Calculated properties

PET-MAD-S 1.6 (machine-learned potential) gives the Ti2Sc2Ge2N (100) surface (I4/mmm) (10.0 Å film) a surface energy of 1.8 J/m2.

DFT (r2SCAN) gives the W4V5Nb (110) surface (P4/mmm) (4.3 Å film) a work function of 4.7 eV.

DFT-PBEsol gives the AgScF4 (010) surface (P2_1/c) (7.8 Å film) a surface energy of 0.5 J/m2.

DFT (r2SCAN) predicts that the (110) surface of ScRuNiZn (F-43m) (8.6 Å film) has a density of states within about 0.2 eV of the Fermi level of 0.659 states/eV per atom.